Computed values

r²SCAN predicts that La2CuAg [Amm2] has a modulus of rigidity (G) of 10 GPa and a modulus of elasticity of 29 GPa.
r²SCAN gives Sr3Ta2O8 [I41/a] a modulus of rigidity (G) of 52 GPa and a modulus of elasticity of 135 GPa.
GGA-PBEsol gives monoclinic intermetallic Sr<sub>3</sub>AgZn [P2<sub>1</sub>/m] a modulus of rigidity (G) of 9 GPa and a modulus of elasticity of 24 GPa.
r²SCAN predicts that double perovskite Sr<sub>2</sub>ZnWO<sub>6</sub> [P2<sub>1</sub>/c] has a modulus of rigidity (G) of 61 GPa and a modulus of elasticity of 161 GPa.
r2SCAN+U predicts that monoclinic aluminum chromium chloride AlCrCl<sub>6</sub> [C2] has a modulus of rigidity (G) of 10 GPa and a modulus of elasticity of 25 GPa.
r²SCAN predicts that monoclinic lithium tantalum oxide Li<sub>5</sub>TaO<sub>5</sub> [C2/m] has a modulus of rigidity (G) of 75 GPa and a modulus of elasticity of 184 GPa.
r2SCAN+U predicts that monoclinic magnesium nickel tungsten oxide MgNi<sub>2</sub>W<sub>3</sub>O<sub>12</sub> [P2/c] has a modulus of rigidity (G) of 73 GPa and a modulus of elasticity of 191 GPa.
r²SCAN gives orthorhombic In<sub>5</sub>P<sub>3</sub>S<sub>3</sub> [Pmm2] a modulus of rigidity (G) of 18 GPa and a modulus of elasticity of 47 GPa.
r²SCAN predicts that monoclinic Cu<sub>2</sub>Al<sub>2</sub>SeS<sub>3</sub> [C2] has a modulus of rigidity (G) of 36 GPa and a modulus of elasticity of 95 GPa.
r²SCAN gives beta-Mo<sub>2</sub>N a modulus of rigidity (G) of 94 GPa and a modulus of elasticity of 257 GPa. In the lab, Mo2N (fcc, Fm-3m) shows a Young's modulus of 401 GPa (film, nanoindentation).
r²SCAN gives orthorhombic niobium vanadium phosphide NbVP [Pnma] a modulus of rigidity (G) of 122 GPa and a modulus of elasticity of 311 GPa.
r²SCAN gives tetragonal copper aluminum sulfide Cu<sub>3</sub>AlS<sub>4</sub> [I-42m] a modulus of rigidity (G) of 24 GPa and a modulus of elasticity of 66 GPa.
r²SCAN gives monoclinic intermetallic FeIr<sub>5</sub> [C2/m] a modulus of rigidity (G) of 189 GPa and a modulus of elasticity of 476 GPa.
r²SCAN predicts that orthorhombic lanthanum iridium boride LaIr<sub>2</sub>B<sub>2</sub> [Fddd] has a modulus of rigidity (G) of 60 GPa and a modulus of elasticity of 163 GPa.
r²SCAN predicts that orthorhombic intermetallic La<sub>2</sub>RuAu [Amm2] has a modulus of rigidity (G) of 21 GPa and a modulus of elasticity of 58 GPa.
r²SCAN gives cubic scandium hafnium nitride ScHf<sub>6</sub>N<sub>8</sub> [Fm-3m] a modulus of rigidity (G) of 186 GPa and a modulus of elasticity of 449 GPa.
r²SCAN gives triclinic zinc gold fluoride ZnAuF<sub>5</sub> [P-1] a modulus of rigidity (G) of 20 GPa and a modulus of elasticity of 52 GPa.
r²SCAN gives tetragonal magnesium mercury cadmium selenide MgHgCd<sub>2</sub>Se<sub>4</sub> [I-42m] a modulus of rigidity (G) of 15 GPa and a modulus of elasticity of 42 GPa.
r2SCAN+U gives tetragonal NiPdTeO<sub>6</sub> [P4<sub>2</sub>nm] a modulus of rigidity (G) of 76 GPa and a modulus of elasticity of 202 GPa.
r2SCAN+rVV10 predicts that MnAs2Se4 [C2/m] has a modulus of rigidity (G) of 13 GPa and a modulus of elasticity of 34 GPa.
GGA-PBEsol predicts that orthorhombic intermetallic ScCuIn<sub>2</sub> [Cmcm] has a modulus of rigidity (G) of 40 GPa and a modulus of elasticity of 105 GPa.
r²SCAN gives cubic CsY(SeO<sub>3</sub>)<sub>2</sub> [Pa-3] a modulus of rigidity (G) of 29 GPa and a modulus of elasticity of 69 GPa.
r²SCAN predicts that orthorhombic CsGdSiS<sub>4</sub> [P2<sub>1</sub>2<sub>1</sub>2<sub>1</sub>] has a modulus of rigidity (G) of 14 GPa and a modulus of elasticity of 34 GPa.
r²SCAN gives tetragonal lanthanum nickel zinc silicide La<sub>2</sub>Ni<sub>3</sub>ZnSi<sub>4</sub> [P-4m2] a modulus of rigidity (G) of 72 GPa and a modulus of elasticity of 182 GPa.